crystal; space group; case; functional; result; experiment
ordered W0.5Mo0.5Si2; C2/m; (100) facet, 11.7 Å thick; DFT (PBE); density of states within about 0.2 eV of the Fermi level 0.403 states/eV per atom; -
bismuth sulfide iodide; Pnma; (010) facet, 6.2 Å thick; HSE06@PBE; ionization energy 6.17 eV; "BiSI (Pnma): ionisation energy 6.1 eV (approximate; BiOI contamination observed on sample surface)"
Hf3ZrSe5S3; -; 2D sheet; PET-OMat-S+D3(BJ) (machine-learned potential); formation energy -1.37 eV per atom; -
niobium metal; Im-3m; (111) facet, 8.5 Å thick; DFT (r2SCAN); density of states within about 0.2 eV of the Fermi level 1.256 states/eV per atom; -